First-principles data

According to DFT (LDA), tetragonal ScAuAg (I4mm) (-2% uniaxial strain along [110]) has a volume of 17 Å³ per atom.